DFT results

At the PET-OMat-S (machine-learned potential) level, iridium at the palladium position (site 1 of 3) in Ni2Pd4Ge2Si (Amm2) (sublattice concentration 1/16) shows a substitution energy of 0.54 eV.
At the optPBE-vdW level, indium at the polonium position in PoSe3 (Im-3m) (sublattice concentration 1/16) (remark: doubtful: the k-mesh, or the interpolation on it, may be too coarse) shows a substitution energy of -1.17 eV.
At the optB88-vdW level, copper at the palladium position in Pd2Pt5Y (Pbam) (sublattice concentration 1/8) (remark: doubtful: it includes the strain energy of another functional's geometry) shows a substitution energy of 0.03 eV.
At the r2SCAN+SOC level, hafnium at the titanium position (site 3 of 3) in Pd4RhTi5 (P4/mmm) (sublattice concentration 1/20) (remark: doubtful: it includes the strain energy of another functional's geometry) shows a substitution energy of 0.07 eV.
According to DFT-PBEsol, tin at the germanium position (site 4 of 4) in Gd2Ge2O7 (P1) (sublattice concentration 1/8) has a substitution energy of 1.18 eV.
At the r2SCAN+rVV10 level, copper at the manganese position in Ni2PtMnN (P4/mmm) (sublattice concentration 1/8) shows a substitution energy of 1.50 eV.
According to DFT (LDA), Pb substituting for Sc in Sc3GaO6 (R-3) (1 in 12) (remark: doubtful: it includes the strain energy of another functional's geometry) has a substitution energy of 7.77 eV.
According to DFT-PBEsol, I substituting for Te (site 2 of 4) in BaCu6SeTe6 (P2) (1 in 12) has a substitution energy of -0.49 eV.
At the r2SCAN+SOC level, copper at the silver position (4-fold site) in Ag3PdBa2Sb4 (P-4m2) (sublattice concentration 1/12) (remark: doubtful: it includes the strain energy of another functional's geometry) shows a substitution energy of 0.04 eV.
At the DFT (LDA) level, niobium at the titanium position (6-fold site) in CoTi2 (Fd-3m) (sublattice concentration 1/16) (remark: doubtful: it includes the strain energy of another functional's geometry) shows a substitution energy of 0.60 eV.
At the DFT-PBEsol level, nitrogen at the phosphorus position in chalcopyrite CdGeP2 (sublattice concentration 1/16) shows a substitution energy of 0.87 eV.
At the r2SCAN+rVV10 level, platinum at the cadmium position in wurtzite-stannite CdCu2SiS4 (sublattice concentration 1/4) shows a substitution energy of 2.34 eV.
According to r2SCAN+rVV10, rhenium at the ruthenium position in Ru2SrO6 (P-31m) (sublattice concentration 1/6) (remark: doubtful: it includes the strain energy of another functional's geometry) has a substitution energy of -4.38 eV.
According to PET-OMat-S (machine-learned potential), Sn substituting for Hf (site 2 of 3) in Hf3TiS8 (P2) (1 in 6) has a substitution energy of 3.81 eV.
At the DFT-r2SCAN level, zirconium at the titanium position in PtMn2Ti (P4/mmm) (sublattice concentration 1/8) shows a substitution energy of 0.17 eV.
According to r2SCAN+D3(BJ), zirconium at the scandium position (site 2 of 2) in Ag5Sc4Mg (P4/mmm) (sublattice concentration 1/16) (remark: doubtful: it includes the strain energy of another functional's geometry) has a substitution energy of 0.79 eV.